In2TeS2 in Imm2 by PBEsol+D3 (remark: doubtful: it includes the strain energy of another functional's geometry) → enthalpy of mixing ΔH_mix from the Imm2 end members In2Te3 and In2S3 7.265 meV per atom